## YFe4Sb2 (space group P4_2/mnm, #136)
DFT-r2SCAN results
magnetic moment: 1.5 μB per atom

## MgPtAu4 (space group Cm, #8)
DFT-r2SCAN results
magnetic moment: 0.0 μB per atom

## alpha-HfNBr
DFT-PBE results
magnetic moment: 0.0 μB per atom

## SiH2F2 (space group Fmm2, #42)
r2SCAN+D4 results
magnetic moment: 0.0 μB per atom

## Ba3Nb2Tc2O12 (space group P4/mmm, #123)
DFT-r2SCAN results
magnetic moment: 0.0 μB per atom

## MnRuO4 (space group Cmmm)
r2SCAN+U results
magnetic moment: 0.2 μB per atom

## Fe3(PO4)2Cl3 (space group P-1, #2)
r2SCAN+U results
magnetic moment: 0.0 μB per atom

## Li2MoO4 (space group I-4, #82)
r2SCANh results
magnetic moment: 0.0 μB per atom

## Hg3O2Cl2 (space group I2_13, #199)
HSE06+D3 results
magnetic moment: 0.0 μB per atom

## Ba2LuBiO6 (space group R-3, #148)
DFT-HSE06 results
magnetic moment: 0.0 μB per atom

## CsRbCr2Br6 (space group P4/mmm, #123)
r2SCAN+rVV10 results
magnetic moment: 0.8 μB per atom

## Sc4Ru7SiAs5 (space group P4/nmm, #129)
DFT-r2SCAN results
magnetic moment: 0.0 μB per atom